Calculated properties

## the aqueous cleavage of the Sc-O bond of ScF2(H2O)-OSc(OH)2(H2O) (a cluster model of Sc2O3) by F⁻, 3 further explicit waters, etchant at 1 mol/L, a path on which the metal first binds the new group
LC-ωPBE-D3(BJ)/SMD//B3LYP-D4 results
remark: this method missed its lab check; the metal has fewer neighbors than in many solids, so may react far more easily than its film; the metal may hold too few waters; ωB97M-V's barriers on metals are below measured ones; forms with a further bridge, which can be much lower, were left out
free energy of activation ΔG_act (25 °C, max. rise from reactants or any prior minimum): 51.4 kJ mol⁻¹
log10 k (Eyring, per bond, k in s⁻¹, 25 °C, 1 M etchant): 3.8